{"formula": "bare Ge(100) p(2×2) surface with tilted dimers", "case": "surface Ge atom (bonded to 3 Ge, and to Al of the adsorbate; 0.2 Å below the adsorbate-free surface's top heavy atom; one of 2 alike) beside reacted AlMe2Cl (split into CH3AlCl (on Ge) and CH3 (on Ge)), coverage 0.78 per nm²", "xc": "HSE06 ΔSCF on r2SCAN+rVV10 geometries", "remark": "its lab check passed, but had no case like this; a 3p hole stands in for the 3d one; other products may be lower", "Ge 3d5/2 binding energy (referenced to the vacuum level of the adsorbate-free surface, calibrated to one measured line) [eV]": 33.28, "XPS chemical shift of Ge 3d5/2 from the substrate component [eV]": -0.54}
{"formula": "dimerized (100) surface of Si0.5Ge0.5 with (2×1) periodicity and one hydrogen atom adsorbed on each dimer atom", "case": "surface Ge atom (bonded to H, Si and Ge, and to Al of the adsorbate; 0.2 Å above the adsorbate-free surface's top heavy atom) beside reacted AlMe3 (split into C2H6Al (on Ge) and CH3 (on Si)), coverage 0.82 per nm²", "xc": "PBEsol ΔSCF on r2SCAN+rVV10 geometries", "remark": "its lab check passed, but had no case like this; one random arrangement of the alloy; a 3p hole stands in for the 3d one; other products may be lower", "Ge 3d5/2 binding energy (referenced to the vacuum level of the adsorbate-free surface, calibrated to one measured line) [eV]": 33.52, "XPS chemical shift of Ge 3d5/2 from the substrate component [eV]": -0.17}